InAl7N5AsP2 [Pm, no. 6] by AM05 → mixing enthalpy with respect to Pm InAl7N5P3 and Pm InAl7N5As3 -4.635 meV atom⁻¹